| formula | symmetry | method | remark | DOS near E_F (about ±0.2 eV) [states/eV per atom] |
|---|---|---|---|---|
| trigonal Au2BiIn2 | P-3m1, No. 164 | DFT-r2SCAN | doubtful: the k-mesh, or the interpolation on it, may be too coarse | 0.391 |